{"compound": "cubic HgTa2O6", "space_group": "Fm-3m", "method": "DFT-r2SCAN", "magnetic moment per atom [μB per atom]": 0.00}
{"compound": "orthorhombic Mn2NiIr", "space_group": "Pmmm", "method": "DFT-r2SCAN", "magnetic moment per atom [μB per atom]": 0.00}
{"compound": "triclinic Li2MoNF5", "space_group": "P1", "method": "DFT-r2SCAN", "magnetic moment per atom [μB per atom]": 0.00}
{"compound": "rhombohedral Sc4Pt7Ga6", "space_group": "R3m", "method": "DFT-r2SCAN", "magnetic moment per atom [μB per atom]": 0.00}
{"compound": "orthorhombic Pt3Cu6Zn9P2", "space_group": "Amm2", "method": "DFT-r2SCAN", "magnetic moment per atom [μB per atom]": 0.00}
{"compound": "tetragonal RbLiMn2Bi2", "space_group": "P4/nmm", "method": "r2SCAN+rVV10", "magnetic moment per atom [μB per atom]": 0.00}
{"compound": "Na2TeO4", "space_group": "P2/c", "method": "DFT-PBE", "magnetic moment per atom [μB per atom]": 0.00}
{"compound": "Mg3ZnTe4", "space_group": "P-43m", "method": "HSEsol", "magnetic moment per atom [μB per atom]": 0.00}
{"compound": "tetragonal Ti2MoAl", "space_group": "P4/mmm", "method": "DFT-r2SCAN", "magnetic moment per atom [μB per atom]": 0.00}
{"compound": "monoclinic Ba3P14", "space_group": "Pm", "method": "r2SCAN+rVV10", "magnetic moment per atom [μB per atom]": 0.00}
{"compound": "monoclinic TlSnF3", "space_group": "Cm", "method": "r2SCAN+rVV10", "magnetic moment per atom [μB per atom]": 0.00}
{"compound": "LiMn2BO4", "space_group": "Pc", "method": "DFT-r2SCAN", "magnetic moment per atom [μB per atom]": 0.00}
{"compound": "rhombohedral Cs3Co2H9", "space_group": "R3m", "method": "DFT-r2SCAN", "magnetic moment per atom [μB per atom]": 0.00}
{"compound": "hexagonal NbMo3Tc3", "space_group": "P-6m2", "method": "r2SCAN+rVV10", "magnetic moment per atom [μB per atom]": 0.00}
{"compound": "cubic Ca2CoO4", "space_group": "Fd-3m", "method": "r2SCAN+U", "magnetic moment per atom [μB per atom]": 0.00}
{"compound": "monoclinic RbCrCl3", "space_group": "C2/m", "method": "r2SCAN+U+rVV10", "magnetic moment per atom [μB per atom]": 0.00}
{"compound": "PbBe(OH)4", "space_group": "P21", "method": "r2SCAN+rVV10", "magnetic moment per atom [μB per atom]": 0.00}
{"compound": "NaAgF3", "space_group": "Cc", "method": "DFT-r2SCAN", "magnetic moment per atom [μB per atom]": 0.00}
{"compound": "tetragonal Ti5BeTe2", "space_group": "I4/mcm", "method": "DFT-r2SCAN", "magnetic moment per atom [μB per atom]": 0.00}
{"compound": "fcc Sr", "method": "DFT-r2SCAN", "magnetic moment per atom [μB per atom]": 0.20}
{"compound": "cubic PbZrO3", "method": "DFT-r2SCAN", "magnetic moment per atom [μB per atom]": 0.00}
{"compound": "IrSbTe", "space_group": "Pca21", "method": "DFT-PBE", "magnetic moment per atom [μB per atom]": 0.00}
{"compound": "cubic YNi5", "space_group": "F-43m", "method": "DFT-PBE", "magnetic moment per atom [μB per atom]": 0.28}
{"compound": "tetragonal Li2LaAg2", "space_group": "I4/mmm", "method": "DFT-r2SCAN", "magnetic moment per atom [μB per atom]": 0.00}
{"compound": "cubic KPdF3", "space_group": "Pm-3m", "method": "DFT-HSE06", "magnetic moment per atom [μB per atom]": 0.00}
{"compound": "GdYAl4", "space_group": "F-43m", "method": "DFT-r2SCAN", "magnetic moment per atom [μB per atom]": 1.31}
{"compound": "tetragonal Rb3Mg2F7", "space_group": "I4/mmm", "method": "DFT-PBE", "magnetic moment per atom [μB per atom]": 0.00}
{"compound": "orthorhombic VNiAs", "space_group": "Pnma", "method": "DFT-r2SCAN", "magnetic moment per atom [μB per atom]": 0.00}
{"compound": "orthorhombic C7H12N2Cl2", "space_group": "Cmcm", "method": "HSE06+D3", "magnetic moment per atom [μB per atom]": 0.00}
{"compound": "cubic BaCe2O4", "space_group": "Fd-3m", "method": "DFT-r2SCAN", "magnetic moment per atom [μB per atom]": 0.29}
{"compound": "orthorhombic CsAg2F7", "space_group": "Pbcn", "method": "DFT-r2SCAN", "magnetic moment per atom [μB per atom]": 0.00}
{"compound": "tetragonal Pt4Ga3", "space_group": "P4/mmm", "method": "DFT-r2SCAN", "magnetic moment per atom [μB per atom]": 0.00}